Simulation summary

HISS predicts that Hg5S4Se [I4/mmm] has a V/N of 21.2 Å^3/atom.
PBEsol gives CuGaAl [F-43m] a ρ(300 K) of 4.7 μΩ cm.
PBEsol+DMFT gives Mo2TiC3 [I4/mmm] a calculated bandgap of 0.00 eV.
EV93 predicts that SbAsN6 [R3] (+1% uniaxial strain along [11-20]) has a calculated bandgap of 0.91 eV.
r2SCAN predicts that SrMg2H6 [P-31m] (-1.5% biaxial strain in the (11-20) plane) has a V/N of 12.7 Å^3/atom.
r2SCAN predicts that ZrVB4 [Immm] (using the TaVB4 cell parameters) has a calculated bandgap of 0.00 eV.
r²SCAN+rVV10 gives MnNi5 [Cmmm] a net spin moment of 1.16 Bohr magnetons per atom.
PBEsol gives antiperovskite Co3InN (using the Co3PdN cell parameters) a calculated bandgap of 0.00 eV.
When Ge2N2O (phase not stated) is measured, the refractive index is 1.8 (film, GeO2 layer nitrided by long ammonia anneal). r2SCAN predicts that Ge2N2O [Cmc21] (+3% axial strain along [010] at fixed cross-section) has a lowest Γ-point phonon frequency excluding acoustic modes (imaginary reported as negative) of 143.5 1/cm, a ⟨ε_∞⟩ of 3.832 and a n_avg (long-wavelength limit, mean over directions) of 1.958.
LDA gives FeNiO3 [R-3] an electronic density of states near the Fermi level (within about 0.2 eV) of 0.921 states/eV per atom, a spin polarisation near the Fermi level of -36.25 % and a highest spin magnetic moment among all atomic sites of 1.402 Bohr magnetons.
PET-OMAD-S (machine-learned potential) gives GaAlPBi [P-4m2] an elastic constant C44 of 31.50 GPa, a Hill-averaged Poisson ratio of 0.318, a polycrystalline longitudinal elastic wave velocity v_l of 3.995 km s⁻¹, a polycrystalline transverse sound velocity of 2.065 km s⁻¹ and a θ_D^el of 234.2 K.
PET-OMat-S (machine-learned potential) gives Al5N2PAs2 [Cm] a V/N of 16.7 Å^3/atom.